First-principles data

HISS run on V_O defect in amorphous In-Ga oxide, In/Ga = 3/1, independent structural model 6 with 180 atoms (remark: a learned potential made the glass; not checked against measurements; corrected for the glass's own relaxation) finished: long-range migration barrier from the deepest site (charge +2) = 1.35 eV
r2SCAN run on non-crystalline InGaZnO₄ formed by cooling at 270 kelvin per picosecond, Zn atom (bonded to 4 O at 1.87 to 2.09 Å), non-defective cell, melt-quench realization 4 (remark: such values missed their lab check; a learned potential made the glass) finished: quadrupole coupling C_Q of ⁶⁷Zn = 34.5 MHz, field-gradient asymmetry η = 0.79
PBEsol run on Si(100)-(2×1):H with one H bonded to each Si of every dimer, band of the Si-H stretch of SiH bonded to three Si (2 modes per cell) at the reacting site before the step Si-H* + HfI4 → Si-HfI3* + HI, 1.2 nm² per periodic cell finished: mean length of the stretching bonds = 1.506 Å
RPBE run on Ru (P6₃/mmc), jump of one solute Mo atom into a neighboring Ru vacancy, migration path of 2.64 Å, initial-to-final site vector (0.33, 0.67, 0.5) in crystal coordinates (remark: not checked against measurements) finished: energy barrier = 1.52 eV
r²SCAN+rVV10 run on polar orthorhombic (Pca21) ZrO₂ with Dy on 6.25% of the cation sites and compensating vacancies on 1.56% of the O sites, zero stress, single Zr₃₀Dy₂O₆₃ SQS, single domain, axis 1 ∥ long axis, axis 3 ∥ P (fluorite reference) (remark: not checked against measurements) finished: elastic constant C44 = 82 GPa, elastic constant C55 = 77 GPa, elastic constant C66 = 111 GPa
optB86b-vdW on r²SCAN geometries run on RuAl (Pm3̄m), Pt-for-Al substitution, rich limits from the elemental reference phases or the onset of spontaneous vacancy formation, neglecting secondary compound phases (remark: not checked against measurements) finished: solution energy (Ru-rich, Pt from bulk Pt) = 0.52 eV, solution energy (Al-rich, Pt from bulk Pt) = 1.78 eV
HSE06-D3(BJ)//r²SCAN+rVV10 run on amorphous SiO₂ surface bearing 4.1 OH per square nanometer, etch step (*O)SiF3 + HCOOH(g) → *OH + SiF3(OCHO)(g) (HCOOH breaking the last Si-O back bond; once the site has reacted with 2 HF), at the silicon atom originally bound to fluorine at 1.56, 1.57 and 1.57 Å and to oxygen at 1.60 Å, with the 1.60 Å bond being cleaved, 1.45 nm² slab model (remark: not checked against measurements; one patch of a glass that a learned potential made; one site of one small amorphous model; the surface is metastable, as it has a lower form) finished: adsorption energy before reaction (negative if bound) = -0.57 eV, reaction energy (from the separated reactants to the separated products) = 0.65 eV, reaction energy (from the separated reactants to the separated products, at the best site found) = 0.47 eV, reaction energy (from the separated reactants to the adsorbed products, before desorption) = 0.26 eV
HISS run on V_O near the a-HfO₂/a-InGa₃Zn₂O₈ interface, 2.6 Å into the amorphous InGa3Zn2O8 from interface 2, total charge +2, reaction: H in the O vacancy + H on a nearby anion → the vacancy + H2 (remark: one path at one site in one model; not checked against measurements) finished: reverse barrier = 0.25 eV